PBE run on KMg2Zn2AsO3 [Amm2] (remark: doubtful: the cell and its end members may not have kept one structure) finished: ΔE_mix vs. P6̄m2 KZn₄AsO₃ and P6̄m2 KMg₄AsO₃ = -38.62 meV per atom